compound; space group; case; theory; remark; substitution energy E_sub [eV]
KBO2 (potassium metaborate); R-3c; B-site Ge (Ge_{B}), on 1 of 12 sublattice sites; PBEsol; -; 4.27
Sr2CuO2Cl2 (strontium copper oxychloride); I4/mmm; Cl-site Te (Te_{Cl}), on 1 of 10 sublattice sites; r²SCAN; -; 3.88
Sr2ZnO3; Immm; O-site N (N_{O}) (next to 1 Zn), on 1 of 15 sublattice sites; PBEsol; -; 5.02
AlH3 (aluminum hydride); Cmcm; Al-site Zn (Zn_{Al}) (site 1 of 2), on 1 of 18 sublattice sites; MACE-MPA-0+D3(BJ) (machine-learned potential); -; 1.44
K3YB2O6; Pnnm; O-site S (S_{O}) (site 2 of 2), on 1 of 24 sublattice sites; LDA; doubtful: it includes the strain energy of another functional's geometry; 3.67
Sc2GaAl2N5; R3m; Al-site Ge (Ge_{Al}) (site 2 of 2), on 1 of 8 sublattice sites; HSE06; -; 4.47
GaBP2; P-4m2; Si substituting for P, 1 in 16; r²SCAN; -; 1.36
ZrMnPt2; I4/mmm; Pt-site Ag (Ag_{Pt}), on 1 of 16 sublattice sites; PBEsol; -; 1.64
Ta2WMoSe8; P3m1; Ta-site vanadium (site 2 of 2), on 1 of 6 sublattice sites; rVV10; -; 0.20
Sc3GaCN; P-3m1; Sc-site Hf (Hf_{Sc}) (next to 3 C), on 1 of 18 sublattice sites; HSE06; -; -1.38
1T-titanium disulfide; -; Ti-site Se (Se_{Ti}), on 1 of 9 sublattice sites; r2SCAN+D3(BJ)-ATM+SOC; -; 5.64
fluorite-type PtSn2; Fm-3m; Pt-site Sb (Sb_{Pt}), on 1 of 8 sublattice sites; SCAN; doubtful: it includes the strain energy of another functional's geometry; 3.57
Mg4Zn4S5Te3; P3m1; Te-site Bi (Bi_{Te}) (site 3 of 3), on 1 of 9 sublattice sites; r2SCAN+D4; -; 2.43
GeAs2Te4; R-3m; Te-site Sc (Sc_{Te}) (3-fold site), on 1 of 16 sublattice sites; rVV10; doubtful; -1.30
Sr2Rh2Ga3; C2/m; Rh-site Ru (Ru_{Rh}), on 1 of 8 sublattice sites; r2SCAN+rVV10; -; 1.06
Mg3Rh3Bi; R-3m; Bi-site Ge (Ge_{Bi}), on 1 of 4 sublattice sites; HSE06; -; -1.08
La3Cu4Al4; I-42m; Cu-site Co (Co_{Cu}), on 1 of 12 sublattice sites; r²SCAN; -; 0.59
RbKMg2H6; P4/mmm; K-site Cs (Cs_{K}), on 1 of 4 sublattice sites; rev-vdW-DF2; doubtful: it includes the strain energy of another functional's geometry; 0.48
La2Rh4AgAs3; C222; Rh-site Pt (Pt_{Rh}) (site 2 of 3), on 1 of 12 sublattice sites; PBEsol; -; 0.38
MoNiAs; P-62m; As-site P (P_{As}) (3-fold site), on 1 of 9 sublattice sites; r²SCAN; -; -1.06
Pd6CuSn2; P42/mnm; Pd-site In (In_{Pd}) (13-fold site), on 1 of 24 sublattice sites; r²SCAN; -; 0.83
W2STe3; Pmn21; Cl substituting for S, 1 in 4; rVV10; -; 1.32
Ti3RhZn2; P4mm; Zn-site Cd (Cd_{Zn}) (next to 1 Rh, 9 Ti and 4 Zn), on 1 of 8 sublattice sites; HSE06; -; 0.70
Li2Sb; P31c; Li-site Cu (Cu_{Li}) (13-fold site), on 1 of 36 sublattice sites; LDA; doubtful: it includes the strain energy of another functional's geometry; 1.50
PdSi3P2; P1; As substituting for Si (site 6 of 6), 1 in 18; HSE06; doubtful: it includes the strain energy of another functional's geometry; 1.18
BaAu3Si; C2/m; Ba-site La (La_{Ba}), on 1 of 6 sublattice sites; MACE-MPA-0 (machine-learned potential); -; -0.12
CaMg2Cu2; I4/mmm; Cu-site Zn (Zn_{Cu}), on 1 of 10 sublattice sites; r2SCAN+rVV10; -; -0.28
SrBi2O4; C2/m; Ca substituting for Sr, 1 in 4; SOGGA; doubtful: it includes the strain energy of another functional's geometry; 0.07
Hf4ZrS5Se5; Cm; Bi substituting for Se (site 5 of 5), 1 in 10; r2SCAN+D3(BJ); -; 2.94
In8P4As3Sb; P3m1; As-site Ge (Ge_{As}) (site 3 of 3), on 1 of 9 sublattice sites; mBEEF; doubtful: it includes the strain energy of another functional's geometry; 1.34
Sc5Si6; P2/m; Zr substituting for Sc (site 2 of 3), 1 in 20; PBEsol; -; -0.19
KInCl3; R3; In-site Ga (Ga_{In}) (site 1 of 2), on 1 of 8 sublattice sites; SCAN+rVV10; doubtful: it includes the strain energy of another functional's geometry; 0.39